Calculated properties

At the DFT-r2SCAN level, a (111)-oriented B2 Ge1 Ni6 surface (space group Immm) (spin polarisation off) shows a work function of 5.07 eV.
At the DFT-r2SCAN level, Cs3 F3 K2 O8 Sr2 Ta2 (space group C2/m) shows a volume of 23.6 Å³/atom.
According to DFT-r2SCAN, Ir2 Si3 (space group P6₃/mmc) has a volume of 15.2 Å³/atom.
According to DFT-r2SCAN, Ga4 Nb1 O8 (space group C2/m) has a net magnetic moment of 0.00 μB/atom.